Calculated properties

H-passivated Si(100)-2×1 surface made up of H–Si–Si–H dimers, band of the antisymmetric C-H stretch of CH3 bonded to N (the lower in wavenumber of 2 such; 5 modes per cell) at the reacting site after the step Si-H* + HfCp(NMe2)3 → Si-Hf(C5H5)(NMe2)2* + HNMe2, cell covering 1.2 square nanometres
functional: rev-vdW-DF2
remark: the product may have lower forms
harmonic wavenumber (intensity-weighted mean): 2905 cm-1

a-In–Ga–Zn–O with cation ratio In:Ga:Zn = 1:2:1, O atom (bonded to 1 In and 2 Ga; to 1 In, 2 Ga and 1 Zn without the defect; 1.90 Å from the defect) at interstitial H (charge +1; as a hydroxyl; nearest metals Ga at 2.4 Å, In at 2.6 Å, In at 2.7 Å, In at 2.9 Å and In at 3.0 Å)
functional: LAK on r²SCAN geometries
remark: such values missed their lab check; a learned potential made the glass; the sign means little, as η is near 1
quadrupole coupling C_Q of ¹⁷O: 3.60 MHz

amorphous SiO2 bearing 2.1 O-bound trimethylsilyl (TMS) groups and 2.1 OH per square nanometer, band of the antisymmetric deformation of CH3 bonded to Si (18 modes per cell), cell covering 1.5 square nanometres
functional: rev-vdW-DF2
remark: such values missed their lab check in r2SCAN+rVV10; one small patch, and a learned potential made the glass
harmonic wavenumber (intensity-weighted mean): 1408 cm-1

gaseous Zr(SMe)4, name: tetrakis(methanethiolato)zirconium
functional: binary-encounter-Bethe (BEB) theory on Hartree-Fock orbitals with an ωB97M-V threshold
remark: not checked against measurements; Hartree-Fock's electronic state may differ from DFT's
total electron-impact ionization cross section at 10 eV: 0.550 Å²
total electron-impact ionization cross section at 12 eV: 2.59 Å²
total electron-impact ionization cross section at 15 eV: 6.55 Å²
total electron-impact ionization cross section at 20 eV: 13.4 Å²
total electron-impact ionization cross section at 30 eV: 22.6 Å²
total electron-impact ionization cross section at 50 eV: 29.4 Å²

rhombohedral aluminum trifluoride, Fe_Al defect
functional: DD-RSH-CAM
remark: this method missed its lab check on levels
zero phonon line (hole capture at charge -1): 10.39 eV
relaxation energy (hole capture at charge -1): 1.62 eV
mean phonon energy (hole capture at charge -1): 85 meV
lower bound on the Huang Rhys factor (hole capture at charge -1): 19.1
classical barrier to nonradiative capture (hole capture at charge -1): 11.85 eV
emission peak if radiative (hole capture at charge -1): 8.77 eV

alpha-gallia in R-3c, H_O defect, defect charge +1, conc. 1E20 cm-3, w/o free-carrier scattering, directional avg.
functional: HSE06 (partly with r²SCAN force constants) + T-matrix and Boltzmann transport
remark: the same calculation in r2SCAN missed its lab check on dopants that give free carriers
lattice thermal conductivity at 300 K (with only the defect's mass change): 14.7 W/(m K)

clean RuAl(110) slab, C atom (bonded to 3 H and N) of intact adsorbed HNEtMe, surface coverage 1.00 nm⁻²
functional: PBEsol ΔSCF on r²SCAN+rVV10 geometries
remark: not checked against measurements
core-level C 1s binding-energy shift (relative to C bonded to 3 H and N in gaseous HNEtMe, after adding the adsorbate-free surface's work function): -0.82 eV

fluorinated monoclinic HfO2(-111), with 18.3 F per nm², reaction Hf(OCH3)4* → Hf vacancy + Hf(OCH3)4(g) at a top Hf atom (originally bonded to already come out onto the surface, 6.3 Å from its site, and has 6 F), in a rebuilt form of the surface, 1.31 nm² cell
functional: RPBE//r²SCAN+rVV10
remark: not checked against measurements; includes a rearrangement of the surface; the surface has many rebuilt forms, and lower ones may exist; the surface is metastable, as it has a lower form
desorption energy of the etch product: -0.19 eV

free pair of neutral arsenic and krypton atoms, lowest-energy spin-unrestricted solution found
functional: scalar-relativistic r²SCAN
expectation value of S² (0.3 Å apart): 0.75
expectation value of S² (0.35 Å apart): 0.75
expectation value of S² (0.4 Å apart): 0.75
expectation value of S² (0.45 Å apart): 0.75
expectation value of S² (0.5 Å apart): 3.76
expectation value of S² (0.6 Å apart): 3.76

bixbyite indium sesquioxide in Ia-3, F_O-F_i, charge +1, spin 1/2, about C1 symmetry, nucleus: In with 6 O at 2.08 to 2.26 Å, 2.16 Å from the atom with the most spin
functional: r²SCAN on HSE06 geometries
remark: the isotropic part lacks core polarization
isotropic ¹¹⁵In hyperfine coupling a: -139 MHz
axial ¹¹⁵In hyperfine coupling b (A∥ = a + 2b): -3.33 MHz

amorphous Al2O3 with 7.2 OH per nm², reaction O-H* + AsH3 → O-AsH2* + H2, 1.11 nm² cell
functional: HSE06-D3(BJ)//r²SCAN+rVV10
remark: not checked against measurements; a product has no bond to the surface, and might desorb; includes a surface proton's move; one patch of a glass that a learned potential made; the slab has a lower form
reaction energy (from the separated reactants to the adsorbed products): 0.44 eV
reaction energy (from the separated reactants to the separated products): 0.59 eV
reaction energy (from the separated reactants to the separated products, with the surface annealed): 0.27 eV
desorption energy of the gaseous product: 0.15 eV

Ge (germanium), Na_Ge defect, at the chemical-potential limit giving the lowest formation energy, Δμ(Na) = -0.42 eV, Δμ(Ge) = 0 eV (elemental references)
functional: r²SCAN with HSE06 band edges
remark: an unsure finite-size correction; not checked against measurements
formation energy with Fermi level at valence band top (charge -1): 3.50 eV
formation energy with Fermi level at valence band top (charge -2): 4.21 eV
formation energy with Fermi level at valence band top (charge -3): 4.70 eV
formation energy with Fermi level in mid gap: 3.12 eV

O at the Σ3 (112)[1-10] coherent twin boundary in bcc Mo, interstitial solute, areal density 1.37 nm⁻²
functional: LAK + Landauer transport
remark: the same calculation in r2SCAN missed its lab check on pure metals' clean boundaries; may not be converged
specific resistance added to the clean boundary's: 0.117 fΩ m²
specific resistance: 0.793 fΩ m²
mean electron reflection probability: 47.8 %
Landauer conductance per area: 0.6024 ×10¹⁵ S/m²

rhombohedral BaTiO3 in R3m, Ga on Ti's site
functional: DD-RSH-CAM
remark: a charge may not be stable; this method missed its lab check on levels
zero phonon line (electron capture at charge 0): 3.92 eV
relaxation energy (electron capture at charge 0): 1.20 eV
mean phonon energy (electron capture at charge 0): 54 meV
lower bound on the Huang Rhys factor (electron capture at charge 0): 22.4
classical barrier to nonradiative capture (electron capture at charge 0): 1.53 eV
emission peak if radiative (electron capture at charge 0): 2.71 eV

Bi-doped polar orthorhombic ZrO2 (Pca2₁) with Bi on 6.25% of cation sites and charge-compensating vacancies on 1.56% of O sites, zero external stress, one Zr30Bi2O63 SQS supercell, one domain, index 1 for the long axis and 3 for the polar axis, pointing along P relative to fluorite
functional: r²SCAN+rVV10
clamped-ion piezoelectric constant e33: 0.66 C/m²
internal-strain part of the piezoelectric constant e33: -2.18 C/m²
clamped-ion elastic constant C33: 406 GPa

GaN (gallium mononitride), V_Ga-H_i, most favourable atomic arrangement for each defect charge
functional: DFT-r2SCAN
remark: the spin is unsure; not checked against measurements
relaxation volume (charge 0): 2.1 Å³
slope of the formation energy with tensile biaxial strain in the (001) plane (charge 0): -44 meV/%
slope of the formation energy with tensile strain under uniaxial stress along [100] (charge 0, minimum over orientations): -22 meV/%
slope of the formation energy with tensile strain under uniaxial stress along [100] (charge 0, maximum over orientations): 0 meV/%

clean (110) facet of W, H2O adsorbed on a full inhibitor layer of bis(dimethylamino)dimethylsilane (bound by SiMe2(NMe2)2 → SiC4H12N* + C2H6N*; 1.3 per nm²), cell footprint 1.48 nm²
functional: rev-vdW-DF2//r²SCAN+rVV10
remark: r2SCAN+rVV10 missed its lab check on layers' densities and losses
molecular adsorption energy (negative if bound): -0.20 eV

solid Hf(C11H19O2)4 (C11H19O2 has SMILES CC(C)C(=O)C=C([O-])CC(C)(C)C), molecular crystal, sp. gr. C2/c, Z(primitive) = 2
functional: rev-vdW-DF2
remark: this method missed its lab check on differences between like compounds; probably too high, as the crystal has no thermal expansion or disorder; a very soft mode may overstate the entropy and pressure
sublimation entropy at 298 K and 1 bar: 329 J/(mol K)

the gas-phase reaction Al(N(CH3)2)2(hfac) → Al(CH3NCH2)(hfac) + HN(CH3)2, hfac: hexafluoroacetylacetonate
functional: PBE0-D3(BJ)
remark: the same calculation in ωB97M-V missed its lab check on main-group barriers; the saddle lies below the separated products
activation enthalpy at 298 K (one step): 215.3 kJ/mol
activation entropy at 298 K and 1 bar (one step): -7 J/(mol K)

the gas-phase protolysis BF3 + HCl → BClF2 + HF
functional: CCSD(T)//ωB97X-D3(BJ)
remark: the same calculation in ωB97M-V missed its lab check on activation energies
activation enthalpy at 298 K (from separated reactants, singlet path): 121.3 kJ/mol

clean GaN (10-10), neutral In atom on Ga's site, cell cross-section 1.32 nm² parallel to the surface
functional: rev-vdW-DF2//r²SCAN+rVV10
remark: r2SCAN+rVV10 missed its lab check
segregation energy from the sixth atomic layer to the top atomic layer (negative if favourable): -0.31 eV
segregation energy from the sixth atomic layer to the second atomic layer (negative if favourable): 0.02 eV
segregation energy from the sixth atomic layer to the third atomic layer (negative if favourable): -0.13 eV
segregation energy from the sixth atomic layer to the fourth atomic layer (negative if favourable): -0.01 eV

uncovered (111) face of aluminum, O atom (bonded to 2 H, and to Al of the surface) of intact adsorbed H2O, surface coverage 0.91 nm⁻²
functional: PBEsol ΔSCF on r²SCAN+rVV10 geometries
remark: not checked against measurements
core-level O 1s binding-energy shift (relative to O bonded to 2 H in gaseous H2O, after adding the adsorbate-free surface's work function): -1.67 eV

gas-phase reaction MoOCl4 + SiH(OSiH3)3 → MoH(O)Cl3 + SiCl(OSiH3)3, second reactant: a molecular model of a hydride; surface modeled: silica
functional: transition-state theory with Eckart tunneling on PW6B95-D3(BJ)//ωB97X-D3(BJ)
remark: not checked against measurements; part of the path wasn't followed, so the barrier may be higher
log10 of the rate constant in cm³ molecule⁻¹ s⁻¹ (100 °C, high-pressure limit): -23.4
log10 of the rate constant in cm³ molecule⁻¹ s⁻¹ (200 °C, high-pressure limit): -21.8
log10 of the rate constant in cm³ molecule⁻¹ s⁻¹ (300 °C, high-pressure limit): -20.8
log10 of the rate constant in cm³ molecule⁻¹ s⁻¹ (400 °C, high-pressure limit): -20.0

reaction CH* → C* + H* on Si-terminated C54-TiSi2(111)
functional: r²SCAN+rVV10//rev-vdW-DF2
remark: the same calculation in rev-vdW-DF2 missed its lab check
activation barrier from the adsorbed reactant: 1.28 eV